{"compound": "a Si dangling bond (backed by two C and one N) with added Cl near the interface of nitrided SiO2 on 4H-SiC(11-20)", "system": "0.7 Å into the 4H-SiC from interface 2", "method": "HISS", "remark": "one site in one model; the site was built around H, so may be tight; a lower structure may be missing; not checked against measurements", "ΔEr for passivation at EF = (Ec + Ev)/2 of 4H-SiC (atoms exchanged with Cl2 molecules, negative = exothermic) [eV]": -2.77, "passivation ΔE (exothermic negative) for reaction with HCl giving off 1/2 H2, Fermi level at gap center of 4H-SiC [eV]": -1.75}